Calculations on orthorhombic tin monotelluride (SnTe) (Pnma, no. 62) with r2SCAN+rVV10 yield an electron effective mass along a of 0.068 m_0, an electron m* (∥ b) of 0.95 m_0 and an electron effective mass along [001] of 1.8 m_0.

Calculations on the 193Ir Mössbauer spectrum of FeRu2Ir (Pnma) with r2SCAN meta-GGA yield an Ir Mössbauer shift δ (w.r.t. Ir metal) of 1.00 mm/s.

With r2SCAN meta-GGA, we obtain for Ti6C3N2 (C2/m) a shear modulus of 171 GPa, an E of 410 GPa, a Poisson ratio of 0.20, a D_calc of 4.92 g/cm3, a bulk modulus under hydrostatic loading of 228 GPa and a universal anisotropy index A^U of 0.00.

Calculations on rhombohedral SrCa2Pd7Pt2 (R-3m, no. 166) with r2SCAN meta-GGA yield an interband ε_2 at 0.5 eV of 50, an interband ε_2 at 0.75 eV of 47, an interband ε_2 at 1 eV of 48, an interband ε_2 at 1.25 eV of 36, an interband ε_2 at 1.5 eV of 24 and an interband ε_2 at 2 eV of 20.

Calculations on tetragonal Nb2CrRh9 (P4/mmm, no. 123) with r2SCAN meta-GGA yield a formation enthalpy of -0.41 eV/atom.

With r2SCAN+rVV10, we obtain for rhombohedral AgSb2Te4 (R-3m, no. 166) a DOS(E_F) (with SOC) of 0.43 per eV per atom.

With r2SCAN+U, we obtain for monoclinic LiCrSi2O6 (P2_1/c, no. 14) a convex hull distance ΔE_hull of 0.0 meV atom⁻¹ and a D_calc of 3.47 g/cm3.

Calculations on YNb6Sn6 (Immm) with r2SCAN meta-GGA yield a 4d-projected electron count per Y site in the occupied bands of 2.2, an Y 4d-band center vs. E_F (occupied states) of -2.08 eV, a 4d-projected electron count per Nb site in the occupied bands of 4.3, a Nb 4d-band center vs. E_F (occupied states) of -2.02 eV, a 5s-projected electron count per Sn site in the occupied bands of 1.3 and a Sn 5s-band center vs. E_F (occupied states) of -7.68 eV.